* Na2ThGeS4 [P2/m]: r²SCAN closest Th–S contact distance 2.75 angstrom, closest Ge–S contact distance 2.76 angstrom, closest Na–S contact distance 2.92 angstrom